According to GGA-PBEsol, Ru7B3(10-12) surface (P6_3mc) has a γ_surf of 3.0 J/m^2.
According to r²SCAN+rVV10, the (103) surface of HfGeS3 (Pnma) has a γ_surf of 0.2 J/m^2.